Compound  Symmetry  Functional  E_f [eV atom⁻¹]
Cd5Se4Te  No. 166  DFT (r2SCAN)  -0.60
Pd3Al  No. 194  hybrid DFT (HSE06)  -0.77
Ga5PAsSb3  R3m  DFT (LDA)  -0.16
TaNi2  No. 191  BEEF-vdW  -0.16